First-principles data

Q: What does r2SCAN meta-GGA give for a neutral Pd vacancy in RuPdGaAl (Pmmm) (32-atom cell, from the pure elements)?
A: The defect formation energy is 1.38 eV.

Q: What does DFT-LDA give for neutral antisite Sr on the Ba sublattice in orthorhombic BaSrSi (Pnma) (24-atom cell, μi = μi(pure element)) (remark: doubtful: it includes the strain energy of another functional's geometry)?
A: The defect formation energy is 0.12 eV.

Task: estimate the HSE06 hybrid DFT result for a neutral S-on-Pb antisite (site 4 of 4) in Pb7SnS8 (P4/mmm) (32-atom cell, from the pure elements) (remark: doubtful: it includes the strain energy of another functional's geometry).
Answer: defect formation energy 4.70 eV

Task: estimate the PBEsol+SOC result for neutral antisite Na on the Ba sublattice (site 1 of 2) in trigonal NaBa3Ta2O9 (P-3m1) (30-atom cell, μi = μi(pure element)).
Answer: defect formation energy 5.19 eV

Q: What does HSE06 hybrid DFT give for a neutral native K interstitial in rhombohedral K4CdBr6 (R-3c) (44-atom cell, μi = μi(pure element)) (remark: doubtful: it includes the strain energy of another functional's geometry)?
A: The defect formation energy is 0.35 eV.

Q: What does DFT (PBEsol) give for a neutral missing Ti atom in tetragonal Ti2NbMn3 (P4/mmm) (24-atom cell, μi = μi(pure element))?
A: The defect formation energy is 4.73 eV.

Q: What does HSE06 hybrid DFT give for a neutral interstitial H atom in tetragonal NbCuAl (I4mm) (27-atom cell, μi = μi(pure element)) (remark: doubtful: it includes the strain energy of another functional's geometry)?
A: The defect formation energy is -0.04 eV.

Q: What does r2SCAN+D3(BJ) give for neutral antisite Cd on the Zn sublattice (site 3 of 3) in rhombohedral CdZn3SnO6 (R3m) (33-atom cell, μi = μi(pure element))?
A: The defect formation energy is 0.43 eV.

Q: What does HSE06 hybrid DFT give for a neutral interstitial O atom in trigonal Co7Ge2Si2 (P3m1) (33-atom cell, μi = μi(pure element)) (remark: doubtful: it includes the strain energy of another functional's geometry)?
A: The defect formation energy is -2.55 eV.

Q: What does vdW-DF-cx give for a neutral missing Se atom (next to 1 Cd and 5 Sn) in tetragonal CdSn4Se5 (I4) (30-atom cell, μi = μi(pure element)) (remark: doubtful: it includes the strain energy of another functional's geometry)?
A: The defect formation energy is 1.93 eV.

Task: estimate the r2SCAN+SOC result for neutral antisite Pt on the Mg sublattice in tetragonal MgTiPt6 (P4/mmm) (32-atom cell, μi = μi(pure element)) (remark: doubtful: it includes the strain energy of another functional's geometry).
Answer: defect formation energy 2.88 eV

Task: estimate the r2SCAN+D3(BJ) result for a neutral missing Ga atom (site 6 of 7) in monoclinic Ga7P4As3 (Cm) (42-atom cell, μi = μi(pure element)) (remark: doubtful: it includes the strain energy of another functional's geometry).
Answer: defect formation energy 4.60 eV